According to r2SCAN meta-GGA, Bi₂La₈AsP₃Te₂ (C2/m) has a V/N of 31.7 Å^3/atom.
At the PET-OMAD-S (machine-learned potential) level, MoW₄Nb₅ (P4/mmm) shows a V/N of 16.5 Å^3/atom.